First-principles data

We ran MACE-MPA-0 (machine-learned potential) on In-site Hg in pyrochlore indium disilicate (1 out of 8) and found that its substitution energy is 3.87 eV.

We ran SevenNet-0 (machine-learned potential) on Si-site Sn (site 5 of 7) in Si11C (space group Pmm2) (1 out of 44) and found that its substitution energy is 0.41 eV.

When B-site Cl in Nb3Ru5B2 (space group P4/mbm) (1 out of 8) is calculated with PBEsol, the substitution energy is 5.11 eV.

When Sr-site Zr in SrCaGe (space group P31m) (1 out of 9) is calculated with HSE06, the substitution energy is 1.74 eV.

When Ca-site Zr in CaFePN (space group P4/nmm) (1 out of 8) is calculated with PBEsol, the substitution energy is -0.14 eV.

We ran HSE06 on Zn-site In in Ta2MoZn (space group P4/mmm) (1 out of 8) and found that its substitution energy is 0.41 eV.

When O-site Si (site 3 of 4) in strontium orthogermanate (Sr2GeO4) (space group P21/c) (1 out of 16) is calculated with r2SCAN+D3(BJ) (remark: doubtful: it includes the strain energy of another functional's geometry), the substitution energy is 7.55 eV.

When Nb-site vanadium in Na2NbF6 (space group P42/mnm) (1 out of 4) is calculated with r2SCAN, the substitution energy is -2.24 eV.

We ran HSE06 on Ag-site Ir in orthorhombic silver aluminate (1 out of 8) and found that its substitution energy is 2.65 eV.

When In-site Mg (site 2 of 4) in In7P5As2 (space group I-4m2) (1 out of 14) is calculated with r2SCAN+SOC (remark: doubtful: it includes the strain energy of another functional's geometry), the substitution energy is 0.25 eV.

When S-site As (site 1 of 3) in Zn6S3SeTe2 (space group P1) (1 out of 6) is calculated with PBEsol (remark: doubtful), the substitution energy is 1.91 eV.

When Ca-site Cd in monocalcium aluminate (CaAl2O4) (space group P21/m) (1 out of 4) is calculated with r2SCAN, the substitution energy is 4.45 eV.

When Pd-site In in MgSc4PdCu2 (space group R-3m) (1 out of 4) is calculated with SevenNet-l3i5 (machine-learned potential), the substitution energy is 1.29 eV.

When Mo-site Ta in Ti3MoSi4 (space group Pmmm) (1 out of 4) is calculated with r2SCAN, the substitution energy is -0.27 eV.

We ran HSE06 on P-site Ga (site 2 of 2) in orthorhombic cadmium diphosphide (1 out of 16) (remark: doubtful: it includes the strain energy of another functional's geometry) and found that its substitution energy is 1.37 eV.

We ran HSE06 on S-site Cl in ordered Mg0.5Zn0.5S (space group P-4m2) (doped at 1 in 16, biaxially strained by +1.5% in the (001) plane) (remark: doubtful: it includes the strain energy of another functional's geometry) and found that its substitution energy is 1.96 eV.